[HSE06] an As vacancy near the interface of Al2O3 on In-terminated InAs(001), 2.0 Å into the InAs from interface 1, the upper cation-terminated (001) face of InAs against Al2O3 (remark: one site in one model; one charge is only metastable; includes a wider rearrangement of the stack; the defect moves or rebonds away from this site; this method missed its lab check): +3/+2 CTL relative to the InAs VBM = 0.39 eV, 0/-1 CTL relative to the InAs VBM = 1.02 eV, -1/-2 CTL relative to the InAs VBM = 1.87 eV, -1/-3 CTL relative to the InAs VBM = 1.50 eV